First-principles data

When SrGeSe2 [Pmn2_1, orthorhombic] is calculated with DFT-HSE06, the calculated direct gap Eg^dir is 1.62 eV and the calculated E_gap with SO coupling is 1.54 eV.